DFT results

compound & space group & case & functional & remark & substitutional energy [eV] \\
\hline
orthorhombic Al$_4$AuRu$_3$ & Pmmm & Co$_{Ru}$ defect (14-fold site), 1 in 12 & r2SCAN+rVV10 & - & 0.92 \\
Y2ScTe2 & P4/mbm & Hf substituting for Y, 1 in 12 & DFT (PBEsol) & - & 1.47 \\
monoclinic AlGa$_5$Sb$_6$ & Pm & As$_{Sb}$ defect (site 5 of 6), 1 in 12 & optB88-vdW & doubtful: it includes the strain energy of another functional's geometry & -0.20 \\
Hf2Ge & I4/mcm & Sc substituting for Hf, 1 in 16 & hybrid DFT (HSE06) & - & 0.27 \\
triclinic Ni$_3$PdTiZrHfAs$_4$ & P1 & Si$_{As}$ defect (5-fold site), 1 in 12 & optB88-vdW & doubtful: it includes the strain energy of another functional's geometry & 0.35 \\
γ-Nb4N3 & I4/mmm & Se substituting for N (site 1 of 2), 1 in 15 & DFT (LDA) & doubtful: it includes the strain energy of another functional's geometry & 5.32 \\
monoclinic TaLaO$_4$ & - & Cd$_{Ta}$ defect, 1 in 4 & mBEEF & doubtful: it includes the strain energy of another functional's geometry & 12.04 \\
orthorhombic AgCNS & Pnnm & W substituting for Ag, 1 in 8 & optB88-vdW & doubtful: it includes the strain energy of another functional's geometry & 3.68 \\
YCuSnS3 & Ama2 & Cd_{Cu} center, substituted fraction x = 1/6 & SevenNet-l3i5 (machine-learned potential) & - & 0.21 \\
trigonal Al$_3$PdCa$_3$Ge$_2$ & P31m & Ga$_{Ge}$ defect, 1 in 6 & vdW-DF-cx & doubtful: it includes the strain energy of another functional's geometry & 0.70 \\
hexagonal AlNb$_4$SiC$_2$ & P-6m2 & In$_{Si}$ defect, 1 in 4 & hybrid DFT (HSE06) & - & 1.30 \\
tetragonal Co$_8$RhS$_8$ & I4/mmm & N$_{S}$ defect (5-fold site), 1 in 16 & DFT (PBEsol) & - & 2.53 \\
gamma-GeSe & - & Sn$_{Ge}$ defect (site 1 of 2), 1 in 16 & MS0 & doubtful: it includes the strain energy of another functional's geometry & -0.14 \\
tetragonal AlNb$_2$Sb$_3$ & P-4m2 & Bi$_{Sb}$ defect (8-fold site), 1 in 24 & AM05 & doubtful: it includes the strain energy of another functional's geometry & 1.16 \\
orthorhombic MoW$_2$NbS$_8$ & Pmm2 & Bi$_{W}$ defect (site 2 of 2), 1 in 4 & DFT (LDA) & doubtful: it includes the strain energy of another functional's geometry & 5.87 \\
orthorhombic HfTe$_5$ & Cmcm & Sn$_{Hf}$ defect, 1 in 6 & SCAN+rVV10 & doubtful & 3.75 \\